First-principles data

When Au2ZnSnS3Se (P1, No. 1) is calculated with DFT-PBEsol, the lowest zone-center optical phonon frequency (negative if imaginary) is 28.02 cm-1.